In experiments on KPF6 (phase not stated), the formation enthalpy is -2350.6 kJ/mol. We ran RPA@r2SCAN on KPF6 (R-3, #148) and found that its formation energy per atom is -2.91 eV atom⁻¹. When ordered Ru5Si0.5Ge0.5 (C2/m, #12) is calculated with HSEsol, the calculated electronic band gap is 0.00 eV. When Ru2BaS4O2 (C2, #5) is calculated with MACE-MPA-0 (machine-learned potential) (remark: doubtful: it relaxed to a cell whose proportions differ from the given one's by over 8%), the formation energy per atom is -0.85 eV atom⁻¹. Experiment gives TaO2F (Pm-3m) an optical gap of 4.1 eV (powder, diffuse reflectance). We ran HSE06 on TaO2F (Imma, #74) and found that its calculated minimum direct band gap is 4.093 eV.